InAl2P2As(1 0 0) surface (space group I-4m2), 8.0-Å-thick slab by HSE06 -> surface energy 0.81 J/m2
ordered Hg0.25Zn0.75Se0.25Te0.75 (space group Amm2), gallium substituting for zinc (next to 1 Se and 3 Te), 1/12 substitution by PBEsol -> substitution energy 0.76 eV
ordered Cd0.6Zn0.4S0.4Se0.6 (space group Cm), arsenic substituting for selenium (next to 1 Cd and 3 Zn), 1/9 substitution by LDA -> calculated gap between filled and empty levels 0.000 eV
AsS2 (space group P2_1), iron substituting for sulfur (site 4 of 8), 1/16 substitution by optB88-vdW -> calculated widest gap near the Fermi level 0.430 eV, calculated gap between filled and empty levels 0.430 eV